Calculated properties

Q: What does HSE06 hybrid DFT give for a Si vacancy near the interface of SiO2 on the polar faces of 4H-SiC (model 4) (3.8 Å into the 4H-SiC from interface 2, the C face, (000-1), of 4H-SiC against SiO2, at a site bonded to 4 C) (remark: one site in one model; this method missed its lab check)?
A: The ε_vert(-1 → -2) − E_VBM of 4H-SiC is 2.68 eV, the E_relax after vertical transition (-1 → -2) is 0.34 eV, the ε_vert(-2 → -1) − E_VBM of 4H-SiC is 2.00 eV, the E_relax after vertical transition (-2 → -1) is 0.34 eV and the ΔQ between the relaxed geometries of charge states -1 and -2 is 0.9 amu^½ Å.